First-principles data

Crystal, Space group, System, Functional, E_surf [J m⁻²]
tetragonal BaNi2As2, I4/mmm, "(102) surface, no spin", r²SCAN, 0.7